{"compound": "orthorhombic HfSiZrTiO8", "space_group": "Pmm2", "method": "PBEsol", "remark": "doubtful: it includes the strain energy of another functional's geometry", "E_f [eV atom⁻¹]": -3.03}
{"compound": "AlBN2", "space_group": "P3m1", "method": "rVV10", "remark": "doubtful: it includes the strain energy of another functional's geometry", "E_f [eV atom⁻¹]": -1.02}
{"compound": "monoclinic GeHf2N4", "space_group": "P21/m", "method": "PET-MAD-S 1.6+D3(BJ) (machine-learned potential)", "E_f [eV atom⁻¹]": -1.21}
{"compound": "rhombohedral gallium aluminum phosphide GaAlP2", "space_group": "R3m", "method": "LAK", "remark": "doubtful: it includes the strain energy of another functional's geometry", "E_f [eV atom⁻¹]": -0.67}
{"compound": "orthorhombic strontium zinc antimonide Sr3Zn4Sb4", "space_group": "Immm", "method": "revPBE", "remark": "doubtful: it includes the strain energy of another functional's geometry", "E_f [eV atom⁻¹]": -0.47}
{"compound": "monoclinic BiSbS3", "space_group": "Cm", "system": "freestanding sheet, 1-layer-thick film", "method": "PET-MAD-S 1.6+D3(BJ) (machine-learned potential)", "E_f [eV atom⁻¹]": -0.36}
{"compound": "monoclinic TiZrSe2Te2", "space_group": "Pm", "system": "freestanding sheet, 1-layer-thick film", "method": "PET-MAD-S 1.6 (machine-learned potential)", "remark": "doubtful: it includes the strain energy of another functional's geometry", "E_f [eV atom⁻¹]": -1.15}
{"compound": "alpha-tin monoxide", "space_group": "P4/nmm", "system": "freestanding sheet, 1-layer-thick film", "method": "MACE-MPA-0 (machine-learned potential)", "remark": "doubtful: it includes the strain energy of another functional's geometry", "E_f [eV atom⁻¹]": -1.34}
{"compound": "orthorhombic titanium niobium nitride Ti2NbN3", "space_group": "Immm", "method": "PBE", "remark": "doubtful: it includes the strain energy of another functional's geometry", "E_f [eV atom⁻¹]": -1.53}
{"compound": "rhombohedral magnesium zinc cadmium oxide Mg8ZnCdO10", "space_group": "R-3m", "method": "PBEsol", "remark": "doubtful: it includes the strain energy of another functional's geometry", "E_f [eV atom⁻¹]": -2.54}
{"compound": "orthorhombic zirconium titanium niobium nitride ZrTiNbN3", "space_group": "Imm2", "method": "MACE-MPA-0 (machine-learned potential)", "E_f [eV atom⁻¹]": -1.47}
{"compound": "TiMoN2", "space_group": "P-3m1", "method": "PET-OMat-S (machine-learned potential)", "E_f [eV atom⁻¹]": -1.01}